| Crystal | Space group | Case | Method | Remark | Result |
|---|---|---|---|---|---|
| Ti2TaMoC3 | P1 | - | BEEF-vdW | - | density of states N(E) averaged over approximately EF ± 0.4 eV 0.420 states/eV per atom |
| Co6TiSi4 | P-6m2 | under 8 GPa pressure | DFT-PBEsol | - | density of states N(E) averaged over approximately EF ± 0.4 eV 0.719 states/eV per atom |
| In5B3As5Sb3 | R3m | - | DFT-r2SCAN | - | density of states N(E) averaged over approximately EF ± 0.4 eV 0.175 states/eV per atom |
| Mg4Pd2GaAl | P-6 | - | MS-B86bl | doubtful: the k-mesh, or the interpolation on it, may be too coarse | density of states N(E) averaged over approximately EF ± 0.4 eV 0.285 states/eV per atom |
| Li2Se2SbPS2 | Pm | on the lattice of Li2Se2AsPS2 | DFT-r2SCAN | - | density of states N(E) averaged over approximately EF ± 0.4 eV 0.060 states/eV per atom |
| ScTi5N6 | C2/m | under 4 GPa pressure | DFT-HSE06 | - | density of states N(E) averaged over approximately EF ± 0.4 eV 0.282 states/eV per atom |
| MoPt3Te8 | C2/m | - | r2SCAN+rVV10 | doubtful: the average over energy may be far from the value at the Fermi level itself, and can even change the other way | density of states N(E) averaged over approximately EF ± 0.4 eV 0.424 states/eV per atom |
| Ba2MnNiAs2N | P1 | 120° spin-spiral state | DFT-PBEsol | - | density of states N(E) averaged over approximately EF ± 0.4 eV 0.520 states/eV per atom; largest atomic spin magnetic moment 1.131 Bohr magnetons; energy relative to the ferromagnetically initialized state 29.52 meV per Mn atom |
| Ti8NiZn3 | P4/mmm | - | r2SCAN+rVV10 | - | density of states N(E) averaged over approximately EF ± 0.4 eV 0.786 states/eV per atom |
| Zr3NbGa2C2 | P-3m1 | - | OFR2 | - | density of states N(E) averaged over approximately EF ± 0.4 eV 0.366 states/eV per atom |
| CaAuGa | Pnma | applied [001]–[100] shear of +1.8% | DFT-r2SCAN | - | density of states N(E) averaged over approximately EF ± 0.4 eV 0.454 states/eV per atom; energy difference ΔE with respect to the unstrained lattice 0.524 meV atom⁻¹; shear stress component 0.416 GPa |
| In5AlN3As3 | P3m1 | applied [0001]–[11-20] shear of +4.5% | DFT-r2SCAN | - | density of states N(E) averaged over approximately EF ± 0.4 eV 0.078 states/eV per atom; energy difference ΔE with respect to the unstrained lattice 3.588 meV atom⁻¹; shear stress component 1.236 GPa |
| Ba3SrFe2Se9 | P3m1 | - | DFT (LDA) | not the ground state | density of states N(E) averaged over approximately EF ± 0.4 eV 0.778 states/eV per atom; largest atomic spin magnetic moment 2.901 Bohr magnetons |
| Ti8SiC3 | R-3m | - | DFT (LDA) | - | density of states N(E) averaged over approximately EF ± 0.4 eV 0.731 states/eV per atom |
| La2Al | Pnma | lattice parameters set to La2Pt values | mBEEF | - | density of states N(E) averaged over approximately EF ± 0.4 eV 0.880 states/eV per atom |
| Ti2NbCo8Al | Fmmm | +2% biaxial strain in the (001) plane, other dimensions held | DFT-r2SCAN | - | density of states N(E) averaged over approximately EF ± 0.4 eV 0.930 states/eV per atom; energy difference ΔE with respect to the unstrained lattice 14.19 meV atom⁻¹; mean in-plane stress (negative in compression) 9.230 GPa |
| Fe13Ge3 | Pm-3m | [111] axis strained by +3%, remaining dimensions unchanged | HSE12s | - | density of states N(E) averaged over approximately EF ± 0.4 eV 0.245 states/eV per atom; spin polarization ratio near the Fermi energy -17.77 %; largest atomic spin magnetic moment 3.266 Bohr magnetons |
| MgZrIrCo | F-43m | - | DFT-PBEsol | - | density of states N(E) averaged over approximately EF ± 0.4 eV 0.489 states/eV per atom |
| Mn6FeCo5 | Immm | - | DFT-PBEsol | - | density of states N(E) averaged over approximately EF ± 0.4 eV 0.956 states/eV per atom; spin polarization ratio near the Fermi energy 71.48 %; largest atomic spin magnetic moment 2.618 Bohr magnetons |
| Hf3Zr6Ti3Fe2Se4 | P31m | under 6 GPa pressure | rVV10 | - | density of states N(E) averaged over approximately EF ± 0.4 eV 0.797 states/eV per atom |
| Ti8Si2C3N | Cm | applied [001]–[010] shear of +1.5% | r2SCAN+rVV10 | - | density of states N(E) averaged over approximately EF ± 0.4 eV 0.436 states/eV per atom; energy difference ΔE with respect to the unstrained lattice 1.359 meV atom⁻¹; shear stress component 2.335 GPa |
| TaV3O8 | R-3 | - | rev-vdW-DF2 | - | density of states N(E) averaged over approximately EF ± 0.4 eV 0.601 states/eV per atom; spin polarization ratio near the Fermi energy 98.09 %; largest atomic spin magnetic moment 1.345 Bohr magnetons |
| NiVO4 | P2/c | under 6 GPa pressure | WC | - | density of states N(E) averaged over approximately EF ± 0.4 eV 0.412 states/eV per atom; spin polarization ratio near the Fermi energy 39.65 %; largest atomic spin magnetic moment 0.672 Bohr magnetons |
| Ti5S4Se6 | C2/m | C2/m ordering, 23% unlike pairs | rev-vdW-DF2 | - | density of states N(E) averaged over approximately EF ± 0.4 eV 0.350 states/eV per atom; relative energy taking the C2/m atomic ordering with 53% unlike-species pairs as zero 2.086 meV atom⁻¹ |